Computed values

| formula | symmetry | case | theory | remark | result |
|---|---|---|---|---|---|
| w-Al0.75Sc0.25N:Lu with Lu at 8.33% of cation sites | - | unstressed, disorder represented by a single Al32Sc12Lu4N48 quasirandom cell | hybrid DFT (HSE06) | the same calculation in r2SCAN+rVV10 missed its lab check | thickness-mode electromechanical coupling coefficient kt² 18.9 % |
| TiN(111), with a full layer of O in the places of the next N, and H on one O in three | - | reacted NH2 (turned into NH3 (with H from the slab, with no bond to the surface)), coverage 1.08 per nm² | r²SCAN on r²SCAN+rVV10 geometries | an idealized termination; other products may be lower | work function of the adsorbate-covered surface 3.24 eV |
| α-quartz silicon(IV) oxide | P3_221 | F at an interstitial site (F_i) | DFT (r2SCAN) | the guest may have taken a host atom's site | Bader charge on F for defect charge state q = +1 -0.90 e |
| pair of neutral Y and Pt atoms in vacuum | - | most stable electronic state found | scalar-relativistic r²SCAN | - | excitation energy from the lowest to the next electron configuration found at 0.8 Å 0.01 eV; excitation energy from the lowest to the next electron configuration found at 0.9 Å 0.50 eV; excitation energy from the lowest to the next electron configuration found at 1 Å 0.50 eV; excitation energy from the lowest to the next electron configuration found at 1.1 Å 0.46 eV; excitation energy from the lowest to the next electron configuration found at 1.2 Å 0.33 eV; excitation energy from the lowest to the next electron configuration found at 1.3 Å 0.14 eV |
| bond scission of adsorbed OC(O)CFO that gives OC(O)CO* and F* on copper (111) | - | - | rev-vdW-DF2 | - | breaking C-F bond distance at the TS 1.85 angstrom; abs(ν_imag) at the TS, rigid slab 187 cm-1; net adsorbate charge at the transition state from Bader analysis -1.11 e; zero-point energy correction to the forward activation energy -0.10 eV |
| pair of neutral Se and Ba atoms in vacuum | - | lowest-energy state found, zero impact parameter, as a function of c.m. collision energy | scalar-relativistic Hartree-Fock | not checked against measurements | closest-approach distance at 1000 eV 0.686 angstrom; closest-approach distance at 3000 eV 0.4813 angstrom |
| Mo thermal ALD on Mo(110) with a Mo(toluene)2–CH3OH pulse sequence | - | doses: 10 Pa for 2 s then 100 Pa for 10 s, with 5 s purges | a mean-field microkinetic model on r²SCAN+rVV10//rev-vdW-DF2 (worse than guessing on published processes) | this model missed its lab check; the model has no sink for the precursor's carbon, so any that stays limits growth; saturation is unsure, as dense layers rebuild the surface; no growth of Mo, with solid C favoured; that may be false, as this functional puts deposition too far uphill | net number of Mo atoms deposited per unit area per cycle at 100 °C 0.00 atoms/nm²; net number of Mo atoms deposited per unit area per cycle at 200 °C 0.00 atoms/nm²; net number of Mo atoms deposited per unit area per cycle at 300 °C 0.00 atoms/nm²; net number of Mo atoms deposited per unit area per cycle at 400 °C 0.00 atoms/nm² |
| the reaction CH4* → CH3* + H* on W(110) | - | - | optB88-vdW//rev-vdW-DF2 | not checked against measurements | reaction energy relative to isolated adsorbed species, without coadsorbate interactions -0.69 eV |
| ferroelectric lithium metaniobate | R3c | Hf substitutional on Nb (Hf_Nb) | hybrid DFT (HSE06) | - | upper limit of the stable charge-state range 3 e; minimum stable charge q_min -1 e |
| HfO2/SiO2 bilayer on Si(110) | - | Si dangling bond (backed by three Si, a centre of the Pb family) near the interface, 0.9 Å beneath the top (110) surface of Si in contact with SiO2, interface 1 | DFT (r2SCAN) | one site in one model; shallow levels aren't counted | equilibrium charge state at EF = E_VBM of Si 1 e; equilibrium charge state at EF = EC in Si 0.00 e |
| *CH2CH → *CH2C + *H on Al3Ti(110) (Al-terminated) | - | - | harmonic transition-state theory on rev-vdW-DF2 | this method missed its lab check on barriers | log10 of the forward rate constant in s⁻¹ at 200 °C 9.8; log10 of the forward rate constant in s⁻¹ at 300 °C 10.4; log10 of the forward rate constant in s⁻¹ at 400 °C 10.9; lg(k_rev/s⁻¹) at 300 °C, site-normalised, unit coverages 9.7 |
| clean amorphous InGaZnO4 surface | - | surface Zn atom (bonded to 3 O, and to Cl of the adsorbate; 1.8 Å below the adsorbate-free surface's top heavy atom) beside intact adsorbed SiH2Cl2, adsorbate coverage of 0.86 per nm² | r²SCAN ΔSCF on r²SCAN+rVV10 geometries | its lab check passed, but had no case like this; one small patch, and a learned potential made the glass; its calibration, in a metal, may not carry over; at best metastable, as a reacted form is lower | Zn 2p3/2 XPS binding energy referred to the vacuum level of the surface before adsorption and calibrated to a single measured peak 1027.86 eV |
| indium zinc oxide (amorphous, 1 In per 1 Zn) | - | O atom (bonded to 2 In and 2 Zn; to 2 In and 3 Zn without the defect; 2.92 Å from the defect) at an O vacancy (charge +2; the missing O was bonded to 1 In and 3 Zn; nearest metals Zn at 2.0 Å, Zn at 2.2 Å, Zn at 2.5 Å, In at 2.6 Å and Zn at 3.4 Å) | HSE06 on r²SCAN geometries | such values missed their lab check; a learned potential made the glass | ¹⁷O quadrupole coupling C_Q (eQV_zz/h) 3.53 MHz |
| amorphous phase of In-Ga-Zn-O with 2:1:1 cation stoichiometry | - | In atom (bonded to 5 O at 2.08 to 2.33 Å), defect-free quenched configuration #5 | DFT (r2SCAN) | such values missed their lab check, which had only other elements; a learned potential made the glass; the sign means little, as η is near 1 | ¹¹⁵In nuclear quadrupole coupling constant (C_Q) -141 MHz; asymmetry parameter of the nuclear quadrupole interaction 0.96 |
| Ti-site Ru in amorphous Ti42Si8N50 | - | avg. over sites | RPBE on r²SCAN geometries | not checked against measurements; a learned potential made the glass; some hops don't start from their lowest state; some hops differ from the host atom's; the electronic state varies in some hops; other atoms move most in some hops; sites were chosen for an easy hop of the host's atom | vacancy-mechanism activation energy referenced to Ti self-diffusion, ΔEm − Eb with Eb positive for attraction 0.05 eV |
| clean (001) face of TiSi2 in the C54 structure | - | surface Ti atom (bonded to 2 H and 8 Si, and to C of the adsorbate; level with the adsorbate-free surface's top heavy atom) beside intact adsorbed Pt(MeCp)Me3, adsorbate coverage of 0.64 per nm² | PBEsol ΔSCF on r²SCAN+rVV10 geometries | its lab check passed, but had no case like this; the thin slab distorts; the surface is metastable, as it has a lower form; partly dissociated, with a bond stretched by over 18%; its calibration, in a metal, may not carry over; at best metastable, as a reacted form is lower | Ti 2p3/2 core-level binding energy (CLBE, Fermi-level reference, aligned to one measured peak) 453.99 eV |